DFT results

r2SCAN+U run on tetragonal La2MnAlO6 (P4/mmm, no. 123) finished: elastic constant (C11) = 336 GPa, elastic constant (C12) = 119 GPa, elastic constant (C13) = 147 GPa, elastic constant (C33) = 295 GPa, elastic constant (C44) = 121 GPa, elastic constant (C66) = 128 GPa